DFT results

Compound	Symmetry	System	Method	Remark	Result
bare a-Al2O3	-	O atom (bonded to O and Al of the surface) of adsorbed atomic O, coverage = 0.90/nm2	r2SCAN+rVV10	one small patch, and a learned potential made the glass	O–O(surface) bond distance 1.55 Å; O(adsorbate)-Al(surface) bond distance 1.74 Å; height above the topmost non-hydrogen atom of the adsorbate-free surface 1.2 Å
monoclinic HfO2	P21/c	Sn on Hf's site next to interstitial O, charge 0, at a 3-fold site of O, C1 symmetry	HSE06 at r2SCAN's lattice	-	oxygen–oxygen bond distance in the defect centre 1.452 Å
α-quartz SiO2	P3221	Hf on Si's site next to interstitial O, charge 0, C1 symmetry	RPBE at r2SCAN's lattice	-	oxygen–oxygen bond distance in the defect centre 1.566 Å